DFT results

Q: What does r2SCAN give for zinc-substituted zincblende Al0.75Sc0.25N with a cation-site dopant fraction of 12.5% balanced by vacancies at 4.17% of the nitrogen positions (0 GPa, Al30Sc12Zn6N46 quasirandom supercell, single configuration) (remark: not checked against measurements)?
A: The a lattice parameter is 4.533 Å.

Task: estimate the HSE06-D3(BJ)//r²SCAN+rVV10 result for the reaction SiH4(g) → SiH3* + H* (dissociative adsorption; SiH3 goes to the C atom and H to the Si atom) at an atom of a step's edge and the lower terrace's nearest (bare C and bare Si) on otherwise hydrogen-covered (0001) face of 4H-SiC with bilayer steps (surface cell area 2.62 nm²) (remark: not checked against measurements).
Answer: E_ads of the unreacted molecule (negative = bound) -0.33 eV and overall reaction energy, from the separated reactants to the product -3.68 eV

Q: What does transition-state theory on r²SCAN+rVV10 give for a single iridium adatom on molybdenum (110) subjected to 3% in-plane biaxial compression (remark: not checked against measurements)?
A: The hopping rate per path in the easiest direction at 25 °C is 0.010 s⁻¹, the hopping rate per path in the easiest direction at 100 °C is 7.2 s⁻¹, the hopping rate per path in the easiest direction at 250 °C is 13000 s⁻¹ and the hopping rate per path in the easiest direction at 400 °C is 790000 s⁻¹.

Task: estimate the LDA result for monoclinic (P21/c) HfO2 with Ce on 12.5% of the cation sites, with the dopants filling adjacent cation planes in turn, normal to the polar phase's a axis (stress-free, Hf28Ce4O64 cell).
Answer: shortest pseudocubic lattice parameter 5.109 Å, second-longest pseudocubic lattice parameter 5.179 Å and long-axis lattice parameter of the pseudocubic cell 5.248 Å

Task: estimate the rev-vdW-DF2 result for W_Ta in TaSi2(10-12) (Si-terminated, site depth 0.8 Å) (remark: this method missed its lab check on pure metals).
Answer: energy to replace one tantalum atom with tungsten using the elemental solids as reservoirs 0.41 eV and E_seg (vs. equivalent site 4.2 Å deep, negative when this site is preferred) -0.20 eV

Q: What does r²SCAN ΔSCF on r²SCAN+rVV10 geometries give for a Cl atom (bonded to Ti of the surface) of the adsorbed product of the step MoCl5 → MoCl4* + Cl* on bare (100) face of TiN (surface concentration Γ = 0.86 nm⁻²) (remark: its lab check passed, but had no case like this; the product may have lower forms)?
A: The Cl 2p3/2 core-level binding energy (CLBE, Fermi-level reference, aligned to one measured peak) is 197.86 eV.

Task: estimate the scalar-relativistic ωB97M-V result for an isolated pair of neutral O and Pt atoms (lowest electronic state found, head-on collision, by centre-of-mass energy) (remark: not checked against measurements).
Answer: minimum approach distance at an energy of 300 eV 0.688 Å, minimum approach distance at an energy of 1000 eV 0.4898 Å and minimum approach distance at an energy of 3000 eV 0.3316 Å

Q: What does r2SCAN give for O vacancy with 2 added H atoms near the amorphous HfO2/amorphous InGaZnO4 interface (distance from interface 1 into the amorphous InGaZnO4: 2.4 Å) (remark: one site in one model; includes a wider rearrangement of the stack; a lower structure may be missing; the passivant doesn't stay bonded at the defect; not checked against measurements)?
A: The binding energy (positive if bound) relative to 2 separate atoms of interstitial H 5.8 Å into the amorphous InGaZnO4, Fermi level at the VBM of amorphous InGaZnO4 is -0.51 eV, the dissociation energy into 2 separate interstitial H atoms 5.8 Å into amorphous InGaZnO4 (positive if bound), Fermi level at midgap in amorphous InGaZnO4 is -0.51 eV and the binding energy relative to 2 separated H interstitials 5.8 Å deep in amorphous InGaZnO4 (positive for binding), with the Fermi level at the a-InGaZnO4 CBM is -0.51 eV.

Q: What does r²SCAN+rVV10 give for a free-standing (100) slab of polar orthorhombic (Pca21) HfO2 with 6 cation layers (polar axis along c, 1 NH3 adsorbed on each surface per 25 Å² cell) (remark: not checked against measurements; sensitive to the arrangement of H)?
A: The average bond length of OH bonded to 2 cations on the surface with the higher vacuum level is 2.14 Å and the avg. Bader charge of 2-fold cation-coordinated OH on the slab face with higher E_vac is -0.70 e.

Q: What does r2SCAN give for an O atom (bonded to 2 In and 1 Zn; 2.43 Å from the defect) at interstitial H (charge -1; as a hydroxyl; nearest metals Zn at 2.3 Å, In at 2.5 Å, In at 2.6 Å, In at 3.0 Å and Ga at 3.5 Å) in InGaZnO4 in a low-density amorphous state at 5.53 g/cm³ (remark: such values missed their lab check; a learned potential made the glass; metals trap two of the electrons, and in HSE06 such forms are almost never as stable as charge +1; includes a lasting rearrangement of the glass; the sign means little, as η is near 1)?
A: The ¹⁷O quadrupole coupling constant (C_Q) is -4.70 MHz and the asymmetry parameter of the nuclear quadrupole interaction is 0.90.

Task: estimate the ωB97M-V//ωB97X-D3(BJ) result for the gas-phase dissociation Mo(tBu)Cl5⁺ (rearranged) → Mo(tBu)Cl4⁺ (as loosely held pieces) + Cl (remark: not checked against measurements; far from the other functionals).
Answer: dissociation energy at 0 K 1.89 eV

Task: estimate the r²SCAN with semicore states result for an O atom (bonded to 1 In and 2 Ga at 1.83 to 2.02 Å) in amorphous In-Ga-Zn oxide (In:Ga:Zn = 1:4:1) (defect-free, quenched sample 1) (remark: such values missed their lab check; a learned potential made the glass).
Answer: ¹⁷O quadrupole coupling constant (C_Q) 5.11 MHz

Task: estimate the r²SCAN-D4//ωB97X-D3(BJ) result for gaseous MoH2(SiH3)Cp.
Answer: E(singlet) − E(triplet) 21.0 kJ/mol

Q: What does r²SCAN on r²SCAN+rVV10 geometries give for a surface W atom (bonded to 10 W, and to O of the adsorbate; level with the adsorbate-free surface's top heavy atom; one of 2 alike) beside reacted MoOCl4 (split into Cl2Mo (on W), O (on W) and 2 × Cl (on W)) on clean W(110) surface (surface concentration Γ = 0.88 nm⁻²) (remark: other products may be lower)?
A: The W Bader charge (ground state) is 0.32 e, the Bader charge of W with the core hole (hole charge included) is -0.23 e and the initial-state ΔBE(W 4f7/2) range across like atoms (max − min) is 0.09 eV.

Task: estimate the scalar-relativistic r²SCAN result for the isolated neutral He–W diatomic system (lowest-energy electronic solution found, interaction potential in units of the bare nucleus–nucleus Coulomb energy) (remark: not checked against measurements; lacks spin-orbit coupling, which matters here).
Answer: interatomic screening function at 2 Å separation 0.000552, interatomic screening function at 2.2 Å separation 0.000367, interatomic screening function at 2.4 Å separation 0.000245, interatomic screening function at 2.6 Å separation 0.000162, interatomic screening function at 2.8 Å separation 0.000103 and interatomic screening function at 3 Å separation 6.36e-05

Task: estimate the transition-state theory on rev-vdW-DF2//r²SCAN+rVV10 result for the reaction N-H* + HfCl4 → N-HfCl3* + HCl at a full inhibitor layer of 1,2,4-triazole (bound by triazole + NH2* → C2H2N3* + NH3; 3.4 per nm²), less one molecule per cell, on amorphous Si3N4 film surface with NH2 and NH site densities of 4.3 and 4.3 nm⁻², respectively (1.16 nm² surface unit cell, gas-phase pressure of 10 Pa) (remark: not checked against measurements; an unconfirmed saddle; its edge-sharing tetrahedra may be unusually reactive; one patch of a glass that a learned potential made; the slab has a lower form; with estimated vibrations).
Answer: log10(k/s⁻¹) from the adsorbed state at 250 °C -9.0